Y3RhIr2InSn2 in Amm2, orthorhombic | r²SCAN | absorptive part ε_2 of the interband dielectric function averaged from 800 to 2500 nm: 28
YNi2P2 in I4/mmm, tetragonal | r²SCAN | absorptive part ε_2 of the interband dielectric function averaged from 800 to 2500 nm: 27
Bi3Te2Se2 in C2/m, monoclinic | r2SCAN+rVV10 | absorptive part ε_2 of the interband dielectric function averaged from 800 to 2500 nm: 11
Rh3VS4 in P-43m, cubic | r²SCAN | absorptive part ε_2 of the interband dielectric function averaged from 800 to 2500 nm: 24
IrSn4 in Ccce, orthorhombic | r²SCAN | absorptive part ε_2 of the interband dielectric function averaged from 800 to 2500 nm: 37
Y2ScCu4Ge4 in Immm, orthorhombic | r²SCAN | absorptive part ε_2 of the interband dielectric function averaged from 800 to 2500 nm: 20
HfZrZn in I4mm, tetragonal | r²SCAN | absorptive part ε_2 of the interband dielectric function averaged from 800 to 2500 nm: 26
ordered MnGa0.5Al0.5 in Pmmm, orthorhombic | r²SCAN | absorptive part ε_2 of the interband dielectric function averaged from 800 to 2500 nm: 34
Mg2CuGe2 in C2/m, monoclinic | r²SCAN | absorptive part ε_2 of the interband dielectric function averaged from 800 to 2500 nm: 15
Hf3NiIr2Zn2Al in Amm2, orthorhombic | r²SCAN | absorptive part ε_2 of the interband dielectric function averaged from 800 to 2500 nm: 44
TaVGeC in P-6m2, hexagonal | r²SCAN | absorptive part ε_2 of the interband dielectric function averaged from 800 to 2500 nm: 44
Sc6Bi3Sb2Te in C2/m, monoclinic | r2SCAN+rVV10 | absorptive part ε_2 of the interband dielectric function averaged from 800 to 2500 nm: 10